Computed values

| compound | space group | case | functional | remark | result |
|---|---|---|---|---|---|
| Ga<sub>2</sub>B<sub>4</sub>As<sub>3</sub>Bi<sub>3</sub> | P3m1 | - | MACE-MPA-0 (machine-learned potential) | - | elastic constant C<sub>44</sub> 29.50 GPa; VRH Poisson's ratio 0.310; longitudinal acoustic velocity (polycrystalline average) 4.279 km/s; S-wave velocity of the polycrystalline material 2.244 km/s; Debye temperature from elastic constants 274.0 K |
| Sr4Au4As3P | Imm2 | -1.5% biaxial strain in the (001) plane | AM05 | doubtful: the gap is so narrow that the bands may be crossed or inverted | calculated energy band gap 0.1 eV |
| Rb2NbSeCl5 | I4mm | - | DFT-PBEsol | without LO-TO splitting | highest optical phonon frequency at Γ 338 cm^-1 |
| TaMoAuPt | Pmmm | - | PET-OMat-S (machine-learned potential) | - | minimum optical phonon frequency ω<sub>min</sub> at the Γ point (imaginary modes negative) 75.32 cm^-1 |
| ordered ZrS<sub>0.5</sub>Se<sub>0.5</sub>Te | P3m1 | +0.8% uniaxial strain along [11-20] | HSE12s+SOC | - | calculated energy band gap 0.0 eV |
| Ti<sub>6</sub>Al<sub>2</sub>C | P4/mmm | - | PET-MAD-S 1.6 (machine-learned potential) | - | VRH shear modulus G 69.52 GPa; Young's modulus (Voigt–Reuss–Hill average) 176.2 GPa; elastic constant C<sub>11</sub> 228.2 GPa; elastic constant C<sub>12</sub> 87.75 GPa; elastic constant C<sub>13</sub> 89.63 GPa; elastic constant C<sub>33</sub> 161.1 GPa |
| MgZnIn | F-43m | - | DFT-PBEsol | - | Debye temperature from elastic constants 273.4 K |
| RhNiHg<sub>2</sub> | P4/mmm | - | DFT-HSE06 | - | calculated energy band gap 0.0 eV |